Computed values

trigonal Hf2TiSnC4 (P3m1) by PBEsol → formation enthalpy 0.0 eV atom⁻¹
orthorhombic Zr2InB2 (Cmmm) by HSE06 → formation enthalpy -0.8 eV atom⁻¹
tetragonal NbTiPd2Cu2Al2 (P-4m2) by PET-MAD-S 1.6 (machine-learned potential) → mean atomic volume 15 A^3/atom
Y2ZnGa3 (P3m1) by PBEsol → calculated energy band gap 0.0 eV